Calculated properties

When B4Ca2Rh5 (Fmmm) is calculated with r²SCAN, the shear modulus is 89 GPa and the Young's modulus is 228 GPa.